Formula	Space group	System	Functional	Remark	Result
PtNiAl₂ intermetallic	-	(110) film, about 8 Å thick, with titanium in place of the outermost aluminum	DFT (r2SCAN)	doubtful	N(E) within ~0.2 eV of EF 0.570 states/eV per atom
TaAlSi	P3212	-	MS-B86bl	-	N(E) within ~0.2 eV of EF 0.424 states/eV per atom
lanthanum copper gold germanide LaCuAuGe₂	I4̄m2	-	DFT (LDA)	-	N(E) within ~0.2 eV of EF 0.277 states/eV per atom
barium nickel silicide BaNi₂Si	P6₃/mmc	(101̄0) facet, thickness t = 13.9 Å	HSE12	-	N(E) within ~0.2 eV of EF 0.516 states/eV per atom
Mg₅LaAg₄ intermetallic	P4/mmm	(110) facet, thickness t = 9.3 Å	hybrid DFT (HSE06)	-	N(E) within ~0.2 eV of EF 0.414 states/eV per atom
manganese gallium germanide Mn₂GaGe	I4mm	(100) facet, thickness t = 5.4 Å	DFT (PBEsol)	doubtful	N(E) within ~0.2 eV of EF 0.600 states/eV per atom; spin polarisation near the Fermi level 62.40 %; largest single-site spin moment (m_max) 2.802 Bohr magnetons
Pt4AuCu	P4/mmm	(110) surface, 7.8 Å film	DFT (LDA)	-	N(E) within ~0.2 eV of EF 1.245 states/eV per atom
ordered CoGa₀.₈Al₀.₂	P4/mmm	(110) facet, thickness t = 6.0 Å	hybrid DFT (HSE06)	-	N(E) within ~0.2 eV of EF 0.411 states/eV per atom